Computed values

| Crystal | Symmetry | Case | Theory | Calculated band gap [eV] |
|---|---|---|---|---|
| Cd2Pb2Se3Te | P3m1 | on the lattice of Cd2Hg2Se3Te | PBE0 | 1.8 |